LaCrO3 (R-3c), Ga substituting for Cr, 1 in 8 by PBEsol → substitutional energy 0.54 eV
Al2S3 (Cc), N substituting for S (site 3 of 3), 1 in 18 by PBE → substitutional energy 2.50 eV